LDA gives a cobalt substitutional on ruthenium (Co_Ru) (next to 4 Mo, 4 Ni and 4 Ru) in MoRu4Ni3 (Pmm2) (substituted fraction x = 1/16) an electronic DOS in a window of about ±0.4 eV centered on the Fermi energy of 1.210 states/eV per atom.

PBEsol predicts that Pd substituting for Cu in YScAgCu (P4mm) (1 in 8) has an electronic DOS in a window of about ±0.4 eV centered on the Fermi energy of 0.826 states/eV per atom.

MS1 gives a neutral Ni-on-Ga antisite (4-fold site) in SrPtNiGa2 (P4/nmm) (30-atom cell) an electronic DOS in a window of about ±0.4 eV centered on the Fermi energy of 0.540 states/eV per atom.

PBEsol gives a neutral platinum-site vacancy (V_Pt) (4-fold site) in MgLa2Pt3Sn4 (P-4m2) (30 atoms per supercell) an electronic DOS in a window of about ±0.4 eV centered on the Fermi energy of 0.420 states/eV per atom.

r2SCAN predicts that Pd substituting for Ag (13-fold site) in Ca2ScAg3 (P4/mmm) (8.33% Pd) has an electronic DOS in a window of about ±0.4 eV centered on the Fermi energy of 0.667 states/eV per atom.

PBEsol predicts that a barium substitutional on strontium (Ba_Sr) in Sr4SbAs (P4/mmm) (substituted fraction x = 1/16) has an electronic DOS in a window of about ±0.4 eV centered on the Fermi energy of 0.557 states/eV per atom.

MS1 gives corundum-type titanium sesquioxide an electronic DOS in a window of about ±0.4 eV centered on the Fermi energy of 0.367 states/eV per atom.

HSE06 gives an aluminum substitutional on gallium (Al_Ga) (site 1 of 3) in Sr2Ir3PtGa4 (P-4m2) (substituted fraction x = 1/16) an electronic DOS in a window of about ±0.4 eV centered on the Fermi energy of 0.295 states/eV per atom.

rVV10 predicts that a zirconium substitutional on tantalum (Zr_Ta) in Ta2PdS6 (C2/m) (substituted fraction x = 1/6) has an electronic DOS in a window of about ±0.4 eV centered on the Fermi energy of 0.256 states/eV per atom.

WC gives Y8Bi2Te3S3 (C2/m) an electronic DOS in a window of about ±0.4 eV centered on the Fermi energy of 0.418 states/eV per atom.

rev-vdW-DF2 predicts that a lutetium substitutional on tellurium (Lu_Te) in beta-gallium(II) telluride (doped with 6.25% lutetium) has an electronic DOS in a window of about ±0.4 eV centered on the Fermi energy of 0.175 states/eV per atom.

r2SCAN gives a neutral barium-site vacancy (V_Ba) (site 1 of 2) in 4H hexagonal perovskite BaCrO3 (40 atoms per supercell) (remark: not the ground state) an electronic DOS in a window of about ±0.4 eV centered on the Fermi energy of 0.402 states/eV per atom, a spin polarization ratio near the Fermi energy of 100 %, a total magnetization of the cell of 14 μ_B and a maximum atom-resolved spin moment of 1.999 μ_B.

r2SCAN gives a neutral yttrium-on-rhodium antisite (Y_Rh) (9-fold site) in Y3Rh4In7 (P-1) (28 atoms per supercell) an electronic DOS in a window of about ±0.4 eV centered on the Fermi energy of 0.492 states/eV per atom.

GAM gives NbPtS2Te2 (P1) an electronic DOS in a window of about ±0.4 eV centered on the Fermi energy of 0.553 states/eV per atom.

r2SCAN predicts that a manganese substitutional on cobalt (Mn_Co) (3-fold site) in Co2AgAl4 (R3m) (substituted fraction x = 1/8) has an electronic DOS in a window of about ±0.4 eV centered on the Fermi energy of 0.478 states/eV per atom, a spin polarization ratio near the Fermi energy of -32.19 %, a total magnetization of the cell of 11.06 μ_B and a maximum atom-resolved spin moment of 3.655 μ_B.

HSE06 predicts that Nb6CN5 (P-6m2) has an electronic DOS in a window of about ±0.4 eV centered on the Fermi energy of 0.230 states/eV per atom.

r²SCAN+rVV10 predicts that a neutral Zr vacancy (site 2 of 2) in HfZr3Co4 (Pmmm) (32-atom cell) has an electronic DOS in a window of about ±0.4 eV centered on the Fermi energy of 0.895 states/eV per atom.

r2SCAN predicts that ZrTi3Ge2 (Fmm2) has an electronic DOS in a window of about ±0.4 eV centered on the Fermi energy of 0.616 states/eV per atom and an energy of mixing ΔE_mix (reference states: Zr2Ge and Ti2Ge, both in space group I4/mcm) of 33.13 meV per atom.

r²SCAN+rVV10 predicts that a palladium substitutional on platinum (Pd_Pt) in CoPt3 (Pm-3m) (substituted fraction x = 1/24) has an electronic DOS in a window of about ±0.4 eV centered on the Fermi energy of 0.788 states/eV per atom, a spin polarization ratio near the Fermi energy of -18.18 %, a total magnetization of the cell of 23.56 μ_B and a maximum atom-resolved spin moment of 2.278 μ_B.

r²SCAN+SOC gives a rhenium substitutional on molybdenum (Re_Mo) in VMoC (P3m1) (doped with 11.1% rhenium) an electronic DOS in a window of about ±0.4 eV centered on the Fermi energy of 0.489 states/eV per atom.

PBEsol gives a neutral nickel-site vacancy (V_Ni) in TaNbNi (Fmmm) (36 atoms per supercell) an electronic DOS in a window of about ±0.4 eV centered on the Fermi energy of 1.005 states/eV per atom.

LAK gives FeAl2 (Fd-3m) an electronic DOS in a window of about ±0.4 eV centered on the Fermi energy of 0.580 states/eV per atom.

r²SCAN+D3(BJ)-ATM predicts that a strontium substitutional on lanthanum (Sr_La) in La2Pt3GaSi4 (C222) (substituted fraction x = 1/6) has an electronic DOS in a window of about ±0.4 eV centered on the Fermi energy of 0.321 states/eV per atom.

vdW-DF-cx gives a neutral palladium-on-gold antisite (Pd_Au) in Pd4Au (Immm) (35 atoms per supercell) an electronic DOS in a window of about ±0.4 eV centered on the Fermi energy of 1.613 states/eV per atom.